Computed values

InGaZnO₄ (amorphous), Zn atom (bonded to 4 O; 3.66 Å from the defect) at interstitial H (charge -1; as H on metal; nearest metals Zn at 1.6 Å, Zn at 1.7 Å, In at 3.2 Å, In at 3.2 Å and Ga at 3.3 Å) by r²SCAN (remark: such values missed their lab check; a learned potential made the glass; usually not the lowest form at this charge) => quadrupole coupling C_Q of ⁶⁷Zn 37.7 MHz, field-gradient asymmetry η 0.81
non-crystalline In–Ga–Zn oxide with [In]:[Ga]:[Zn] = 2:1:3, Zn atom (bonded to 4 O at 1.91 to 2.03 Å), defect-free, quenched sample 1 by LAK on r2SCAN geometries (remark: such values missed their lab check; a learned potential made the glass) => quadrupole coupling C_Q of ⁶⁷Zn 24.2 MHz
non-crystalline In–Ga–Zn oxide with [In]:[Ga]:[Zn] = 5:1:6, Zn atom (bonded to 5 O at 1.95 to 2.13 Å), defect-free, quenched sample 1 by HSE06 on r2SCAN geometries (remark: such values missed their lab check; a learned potential made the glass) => quadrupole coupling C_Q of ⁶⁷Zn 14.1 MHz
non-crystalline In–Ga–Zn oxide with [In]:[Ga]:[Zn] = 1:1:2, Zn atom (bonded to 4 O; 3.19 Å from the defect) at an O vacancy holding two H (charge +2; as one H on metal and a hydroxyl; the missing O was bonded to 1 In, 1 Ga and 2 Zn; nearest metals In at 2.0 Å, Zn at 2.2 Å, Zn at 2.4 Å, Ga at 2.6 Å and Zn at 3.5 Å) by LAK on r2SCAN geometries (remark: such values missed their lab check; a learned potential made the glass; includes a lasting rearrangement of the glass) => quadrupole coupling C_Q of ⁶⁷Zn -15.2 MHz
indium zinc oxide (amorphous, 1 In per 3 Zn), Zn atom (bonded to 5 O at 2.01 to 2.15 Å) (the higher in coupling of 2 such), defect-free, quenched sample 2 by r2SCAN with semicore states (remark: such values missed their lab check; a learned potential made the glass) => quadrupole coupling C_Q of ⁶⁷Zn 27.8 MHz
non-crystalline In–Ga–Zn oxide with [In]:[Ga]:[Zn] = 1:1:4, Zn atom (bonded to 4 O at 1.97 to 2.10 Å), defect-free, quenched sample 2 by r2SCAN with semicore states (remark: such values missed their lab check; a learned potential made the glass) => quadrupole coupling C_Q of ⁶⁷Zn 21.2 MHz
amorphous In-Zn oxide (In:Zn = 1:1), Zn atom (bonded to 4 O; 3.86 Å from the defect) at an O vacancy (charge 0; the missing O was bonded to 2 In and 1 Zn; nearest metals Zn at 1.7 Å, In at 1.7 Å, In at 2.1 Å, In at 3.2 Å and In at 3.4 Å) by r²SCAN (remark: such values missed their lab check; a learned potential made the glass) => quadrupole coupling C_Q of ⁶⁷Zn 31.6 MHz, field-gradient asymmetry η 0.08
amorphous Ga-Zn oxide (Ga:Zn = 1:5), Zn atom (bonded to 4 O; 2.75 Å from the defect) at an O vacancy holding two H (charge +2; as one H on metal and a hydroxyl; the missing O was bonded to 4 Zn; nearest metals Zn at 2.1 Å, Zn at 2.2 Å, Zn at 2.3 Å, Zn at 2.8 Å and Zn at 3.7 Å) by r²SCAN (remark: such values missed their lab check; a learned potential made the glass) => quadrupole coupling C_Q of ⁶⁷Zn 23.1 MHz, field-gradient asymmetry η 0.52
non-crystalline In–Ga–Zn oxide with [In]:[Ga]:[Zn] = 1:3:6, Zn atom (bonded to 4 O; 1.94 Å from the defect) at an O vacancy (charge +2; the missing O was bonded to 1 Ga and 3 Zn; nearest metals Zn at 1.9 Å, Zn at 2.4 Å, Ga at 2.8 Å, Zn at 3.0 Å and Zn at 3.1 Å) by HSE06 on r2SCAN geometries (remark: such values missed their lab check; a learned potential made the glass) => quadrupole coupling C_Q of ⁶⁷Zn 32.4 MHz
non-crystalline In–Ga–Zn oxide with [In]:[Ga]:[Zn] = 1:3:2, Zn atom (bonded to 5 O; 3.36 Å from the defect) at an O vacancy holding one H (charge -1; as H on metal; the missing O was bonded to 3 Ga; nearest metals Ga at 1.4 Å, In at 2.1 Å, Zn at 2.4 Å, Ga at 3.3 Å and Ga at 3.4 Å) by r²SCAN (remark: such values missed their lab check; a learned potential made the glass; metals trap two of the electrons, and in HSE06 such forms are almost never as stable as charge +1) => quadrupole coupling C_Q of ⁶⁷Zn -11.0 MHz, field-gradient asymmetry η 0.84